DFT results

## GaO₆Sb₃ in P-3
r2SCAN+rVV10 results
calculated density: 4.98 g/cm³
formation energy with respect to competing phases: 85 meV/atom
cohesive energy per atom: 4.39 eV/atom

## Fe3CrO8 in Cmmm, (010) surface
r2SCAN results
work function: 6.55 eV

## F₆KScTl₂ (100) in Fm-3m
r2SCAN results
γ_surf: 0.23 J/m²

## V2NiCuSi2 in Pmn21, (110) surface
r2SCAN results
work function: 4.35 eV

## Fe₁₇K₁₃O₃₂ in I-4
HSE06 results
calculated electronic band gap: 2.88 eV

## Fe₃Pt₂ in P4/mmm
r2SCAN results
magnetic moment: 2.00 μ_B/atom

## CoTa2O7 in P21/m
r2SCAN+U+rVV10 results
highest magnetic moment on any atom: 0.98 Bohr magnetons
magnetisation μ_0M: 0.00 T
E(lowest non-FM order) − E(FM): -25 meV per magnetic atom

## Ni₂S₅Y₂ in P4/mmm
r2SCAN+rVV10 results
atomic volume: 20.9 Å^3/atom